compound; space group; method; result
C₁₈H₂₀N₄O₈; P-1; r2SCAN+rVV10; "occupation n_2p per N atom 3.0; occupied N 2p band centre relative to the VBM -6.19 eV"
Ta₅Tc₃; P4/mmm; r²SCAN; "occupation n_5d per Ta atom 3.9; centre of gravity of the occupied Ta 5d states with respect to the Fermi energy -2.68 eV; occupation n_4d per Tc atom 6.2; centre of gravity of the occupied Tc 4d states with respect to the Fermi energy -2.78 eV"
Mn2Ni3Ga; P-3m1; r²SCAN; "occupation n_4p per Ga atom 2.9; centre of gravity of the occupied Ga 4p states with respect to the Fermi energy -4.20 eV"
Fe₂Co₃Pt; P-1; r²SCAN; "occupation n_3d per Fe atom 6.7; centre of gravity of the occupied Fe 3d states with respect to the Fermi energy -3.07 eV; occupation n_3d per Co atom 7.7; centre of gravity of the occupied Co 3d states with respect to the Fermi energy -2.71 eV; occupation n_5d per Pt atom 9.0; centre of gravity of the occupied Pt 5d states with respect to the Fermi energy -4.18 eV"
ScZr₂P; Cmcm; r²SCAN; "occupation n_3d per Sc atom 1.8; centre of gravity of the occupied Sc 3d states with respect to the Fermi energy -1.36 eV; occupation n_4d per Zr atom 3.2; centre of gravity of the occupied Zr 4d states with respect to the Fermi energy -1.71 eV; occupation n_3p per P atom 3.8; centre of gravity of the occupied P 3p states with respect to the Fermi energy -3.94 eV"
RuSbPo; P2₁/c; r²SCAN; "occupation n_4d per Ru atom 7.5; occupied Ru 4d band centre relative to the VBM -2.15 eV; occupation n_5s per Sb atom 1.7; occupied Sb 5s band centre relative to the VBM -9.40 eV; occupation n_5p per Sb atom 3.2; occupied Sb 5p band centre relative to the VBM -3.09 eV"
Ba5Ag2In; I4/mcm; r²SCAN; "occupation n_5p per In atom 3.5; centre of gravity of the occupied In 5p states with respect to the Fermi energy -0.82 eV"
FePt₆Al; P4/mmm; r²SCAN; "occupation n_3d per Fe atom 6.3; centre of gravity of the occupied Fe 3d states with respect to the Fermi energy -4.20 eV; occupation n_5d per Pt atom 9.0; centre of gravity of the occupied Pt 5d states with respect to the Fermi energy -3.66 eV; occupation n_3p per Al atom 2.1; centre of gravity of the occupied Al 3p states with respect to the Fermi energy -5.09 eV"
HfCo₆Ga₅; Cmmm; r²SCAN; "occupation n_4p per Ga atom 2.4; centre of gravity of the occupied Ga 4p states with respect to the Fermi energy -4.34 eV"
ordered Cs₁.₅K₀.₅ThTe₃; C2/m; r2SCAN+rVV10; "occupation n_5p per Cs atom 6.0; occupied Cs 5p band centre relative to the VBM -8.52 eV; occupation n_3p per K atom 6.0; occupied K 3p band centre relative to the VBM -13.14 eV; occupation n_6d per Th atom 2.4; occupation n_5f per Th atom 0.6"
PbBiVO₅; C2/m; r²SCAN; "occupation n_6p per Bi atom 1.3; occupied Bi 6p band centre relative to the VBM -3.73 eV; occupation n_3d per V atom 3.0; occupied V 3d band centre relative to the VBM -3.41 eV; occupation n_2p per O atom 4.9; occupied O 2p band centre relative to the VBM -2.50 eV"
NdRh₂Si₂; I4/mmm; r²SCAN; "occupation n_5d per Nd atom 2.2; centre of gravity of the occupied Nd 5d states with respect to the Fermi energy -2.85 eV; occupation n_4d per Rh atom 8.3; centre of gravity of the occupied Rh 4d states with respect to the Fermi energy -3.39 eV; occupation n_3p per Si atom 2.7; centre of gravity of the occupied Si 3p states with respect to the Fermi energy -3.81 eV"
K₂FeO₃; C2/c; r2SCAN+U; "occupation n_3p per K atom 5.9; occupied K 3p band centre relative to the VBM -12.82 eV; occupation n_3d per Fe atom 5.7; occupied Fe 3d band centre relative to the VBM -5.08 eV; occupation n_2p per O atom 5.1; occupied O 2p band centre relative to the VBM -2.28 eV"
Mg₆In₅Bi; Cmmm; r²SCAN; "occupation n_5s per In atom 1.5; centre of gravity of the occupied In 5s states with respect to the Fermi energy -5.38 eV; occupation n_5p per In atom 2.8; centre of gravity of the occupied In 5p states with respect to the Fermi energy -2.98 eV; occupation n_6s per Bi atom 1.9; centre of gravity of the occupied Bi 6s states with respect to the Fermi energy -11.16 eV"
Na₄LiPa₃S₈; R-3m; r²SCAN; "occupation n_6d per Pa atom 2.4; occupation n_5f per Pa atom 1.8; centre of gravity of the occupied Pa 5f states with respect to the Fermi energy -1.37 eV; occupation n_3p per S atom 4.7; centre of gravity of the occupied S 3p states with respect to the Fermi energy -3.86 eV"
Au7P10I; P-62m; r²SCAN; "occupation n_5d per Au atom 9.6; occupied Au 5d band centre relative to the VBM -3.88 eV; occupation n_3p per P atom 3.5; occupation n_5p per I atom 5.5; occupied I 5p band centre relative to the VBM -1.72 eV"
Eu₃Zn₂Sb₃O₁₄; R-3m; r²SCAN; "occupation n_5s per Sb atom 0.7; occupied Sb 5s band centre relative to the VBM -8.40 eV; occupation n_5p per Sb atom 1.1; occupied Sb 5p band centre relative to the VBM -5.14 eV; occupation n_2p per O atom 5.0; occupied O 2p band centre relative to the VBM -2.74 eV"
NaGeTeO5; C2/c; r²SCAN; "occupation n_4s per Ge atom 0.5; centre of gravity of the occupied Ge 4s states with respect to the Fermi energy -9.33 eV; occupation n_4p per Ge atom 1.0; centre of gravity of the occupied Ge 4p states with respect to the Fermi energy -6.26 eV; occupation n_5s per Te atom 1.2; centre of gravity of the occupied Te 5s states with respect to the Fermi energy -9.82 eV"
La₂IrAgAu; P4/nmm; r²SCAN; "occupation n_4d per Ag atom 9.8; centre of gravity of the occupied Ag 4d states with respect to the Fermi energy -4.85 eV; occupation n_5d per Au atom 9.6; centre of gravity of the occupied Au 5d states with respect to the Fermi energy -4.99 eV"
CsPuVSe₄; P2₁/m; r2SCAN+rVV10; "occupation n_5p per Cs atom 6.0; occupied Cs 5p band centre relative to the VBM -8.82 eV; occupation n_6d per Pu atom 2.1; occupation n_5f per Pu atom 5.4; occupied Pu 5f band centre relative to the VBM -0.90 eV; occupation n_3d per V atom 3.7"
Sc₄Rh₂CuZn; R-3m; r²SCAN; "occupation n_3d per Zn atom 9.9; centre of gravity of the occupied Zn 3d states with respect to the Fermi energy -7.46 eV"
EuBiVO₅; P-1; r²SCAN; "occupation n_6p per Bi atom 1.3; centre of gravity of the occupied Bi 6p states with respect to the Fermi energy -6.31 eV; occupation n_3d per V atom 3.0; centre of gravity of the occupied V 3d states with respect to the Fermi energy -6.29 eV; occupation n_2p per O atom 4.8; centre of gravity of the occupied O 2p states with respect to the Fermi energy -5.41 eV"
Eu₂O₂(CN₂); P-3m1; r²SCAN; "occupation n_5d per Eu atom 1.2; centre of gravity of the occupied Eu 5d states with respect to the Fermi energy -3.25 eV; occupation n_4f per Eu atom 6.2; centre of gravity of the occupied Eu 4f states with respect to the Fermi energy -1.41 eV; occupation n_2p per C atom 1.9; centre of gravity of the occupied C 2p states with respect to the Fermi energy -5.03 eV"
LaNi₂Sn; Pmma; r²SCAN; "occupation n_5s per Sn atom 1.4; centre of gravity of the occupied Sn 5s states with respect to the Fermi energy -7.67 eV; occupation n_5p per Sn atom 2.9; centre of gravity of the occupied Sn 5p states with respect to the Fermi energy -2.68 eV"